ωB97M-V//ωB97X-D3(BJ) gives the gas-phase dissociative ionization e⁻ + MoOCl(NMe2) → MoOCl + NMe2⁺ (rearranged) + 2 e⁻ (remark: not checked against measurements; a ground state's spin is unsure) a 0 K thermochemical threshold energy of 9.06 eV.
PBE0-D3(BJ)//ωB97X-D3(BJ) gives the gas-phase dissociative ionization e⁻ + WHEt5 → WEt5 + H⁺ + 2 e⁻ (remark: not checked against measurements) a 0 K thermochemical threshold energy of 15.67 eV.